GGA-PBEsol gives Y₆Sc₆In₃Si₂N₁₃ [Cm] (short dopant–dopant distance) a lattice parameter along the a axis of 5.954 Å, a cell length b of 10.15 Å, a unit-cell parameter c of 14.08 Å and a minimum distance between the two silicon atoms of 2.243 Å.

GGA-PBE gives a (111) slab of Ta (tantalum) (~10 Å thick, outermost Ta replaced by Fe) (remark: doubtful) a net magnetization of 0.26 μ_B/atom.

GGA-PBEsol predicts that neutral Liᵢ in Li₂TaSbO₆ [R3] (relative to the pure elements, supercell of 40 atoms) has a formation energy E_f of -0.63 eV.

GGA-PBEsol gives alpha-molybdenum disilicide a crystal density of 6.338 g/cm^3, an average nearest-neighbor distance of 2.587 Å and an average bond length from Mo to its 10 closest atoms of 2.604 Å. In the lab, it shows a density of 6.27 g/cm³ (tetragonal, theoretical density).

WC gives TaNbC [P3m1] (remark: doubtful) a Fermi velocity averaged over the Fermi surface of 3.197 10⁵ m/s.

revPBE gives NaLiSeS [P3m1] a harmonic mean of the directional hole effective masses of 1.516 m₀.

GGA-PBE gives B_C in Nb₂C (diniobium carbide) [P3̄m1] (1 of 9 replaced) an energy of substitution of 0.69 eV.

GGA-PBEsol gives Sn2GeN4 [P21/m] a volume of 15.2 A^3/atom.

GGA-PBEsol predicts that neutral v_V in A15 V₃Ir [Pm3̄n] (supercell of 32 atoms) has a density of states within about 0.4 eV of the Fermi energy of 0.861 states/eV per atom.

r²SCAN gives Sc₄AlInN₆ (010) [C2/m] (14.0 Å slab) an ionization potential (IP) of 3.49 eV.

GGA-PBE predicts that neutral V_Al (site 1 of 3) in GaAl₃O₆ [R3] (supercell of 40 atoms) has a net spin magnetic moment per cell of 3 μ_B and a maximum spin magnetic moment on a single atom of 0.456 μ_B.

LDA gives the (110) surface of TiZrCN [P4/mmm] (4.5 Å film) a density of states within about 0.2 eV of the Fermi energy of 0.372 states/eV per atom.